Computed values

ceria (cerium dioxide) [Fm-3m], substitutional Nb impurity at the Ce site (Nb_Ce), 1 of 8 replaced | RS-DDH | computed largest energy gap near the Fermi level 3.028 eV | computed HOMO-LUMO energy gap ΔEHL 0.000 eV | total magnetic moment per cell 1 Bohr magnetons | maximum spin magnetic moment on a single atom 0.172 Bohr magnetons; vs measured: undoped CeO2 (cubic, Fm-3m): band gap = 3.2 eV
orthorhombic copper germanium telluride (Cu2GeTe3) [Imm2], (010) surface, film thickness 18.8 Å | HSE12s | mean density of states in a window of roughly ±0.2 eV centred on EF 0.064 states/eV per atom
orthorhombic rubidium hydrogen sulfide (RbHS) [Cmcm], (100) surface, film thickness 7.3 Å | BLYP | E_vac − E_CBM 1.23 eV
monoclinic Zr3Ir2NiZn2Ga [Cm], neutral Ga antisite on the Ir site (Ga_Ir), supercell size: 27 atoms, reference: pure elements | OFR2 (remark: doubtful: it includes the strain energy of another functional's geometry) | formation energy 0.76 eV
In2Si2O7 [C2/m], Ge substituting for In, 1 in 6 | r2SCAN | total magnetic moment per cell 1 Bohr magnetons | maximum spin magnetic moment on a single atom 0.268 Bohr magnetons
trigonal ordered Hf0.5Ti0.5I3 [P-31m] | r2SCAN+rVV10 | lattice parameter along the a axis 7.217 Å | c 6.526 Å
Au3Al2 [Pnma] | PBEsol | lowest zone-center optical phonon frequency (negative if imaginary) 34.96 cm⁻¹
BaZn3P3 [Pm-3n] | HSE06 | mean density of states in a window of roughly ±0.4 eV centred on EF 0.148 states/eV per atom
trigonal Ru3Co2Ni [P3m1] | r2SCAN | magnetic moment per atom 0.73 μ_B/atom
triclinic Ca4Cu [P-1], neutral B in an interstitial position (B_i), Cu-rich environment, 30 atoms per supercell | vdW-DF3-opt2 (remark: doubtful: it includes the strain energy of another functional's geometry) | formation energy 0.93 eV
tetragonal Hf4AlP [I422] | r2SCAN | mean density of states in a window of roughly ±0.2 eV centred on EF 0.355 states/eV per atom
tetragonal W2IrRh [P4/mmm] | HSE06 | mean density of states in a window of roughly ±0.2 eV centred on EF 0.346 states/eV per atom | mean Fermi velocity ⟨vF⟩ 8.922 10⁵ m/s
orthorhombic Ti2NbAl9 [Immm], (001) surface, film thickness 17.2 Å | r2SCAN | average nearest-neighbor distance 2.703 Å | height difference between the highest and lowest nuclei in the film 15.40 Å | min. internuclear distance 2.689 Å
L11-ordered AuCu, (10-10) surface, film thickness 12.2 Å | r2SCAN+SOC | mean density of states in a window of roughly ±0.2 eV centred on EF 0.298 states/eV per atom
trigonal KCrOsO6 [P312], (11-20) surface, film thickness 5.1 Å | r2SCAN (remark: not the ground state) | magnetic moment per atom 0.11 μ_B/atom
AgAu2Sn [Cmc21] | SG4 (remark: doubtful: it includes the strain energy of another functional's geometry) | mixing energy relative to Au3Sn and Ag3Sn in the Cmcm structure -12.91 meV atom⁻¹
Nb2Sn3 [Cmce], (001) surface, 10.6 Å film | r2SCAN | work function Φ 4.26 eV
monoclinic Ca3Pd2Au7 [C2/m], substitutional Zr impurity at the Ca site (Zr_Ca) (20-fold site), 1 of 9 replaced | r2SCAN | lattice parameter along the a axis 9.531 Å | unit cell dimension b 5.497 Å | c 9.792 Å | avg. dopant–NN distance (20 neighbors) 3.435 Å | relative change in mean atomic volume -0.431 %
monoclinic Rh3Ni2CuAl6 [C2/m], (001) surface, film thickness 6.2 Å | r2SCAN | work function Φ 4.91 eV
rhombohedral La2RhSe [R-3m], (11-20) surface, film thickness 8.2 Å | r2SCAN+SOC | work function Φ 2.93 eV
Hf4Nb2Al3C3 [C2/c], In substituting for Al (site 2 of 2), 1 in 6 | PBEsol+DMFT | maximum dynamically screened moment of a d shell in the paramagnetic state 0.110 Bohr magnetons | max. d-shell μ_inst 1.693 Bohr magnetons
tetragonal CaCu4Zn4 [I4/m], (101) surface, film thickness 3.8 Å | HSE06 (remark: doubtful) | mean density of states in a window of roughly ±0.2 eV centred on EF 0.163 states/eV per atom
tetragonal ScAuIn5 [P4/mmm], neutral In antisite on the Au site (In_Au), supercell size: 28 atoms | r2SCAN | mean outward relaxation of the nearest neighbours around the defect 0.084 Å | largest displacement of a host atom 0.100 Å
tetragonal Fe2Rh8Zn2Sn3Pb [I4/mmm] | MACE-MPA-0 (machine-learned potential) | polycrystalline shear modulus in the Voigt-Reuss-Hill approximation 41.99 GPa | VRH-averaged elastic modulus E 116.3 GPa | highest zone-center phonon frequency of the computed cell 204.7 cm⁻¹ | mixing energy relative to FeRh4ZnPb2 and FeRh4ZnSn2 in the P4/mmm structure 4.822 meV atom⁻¹ | Poisson's ratio from the Hill-averaged bulk and shear moduli 0.385 | vL (polycrystal) 4.546 km s⁻¹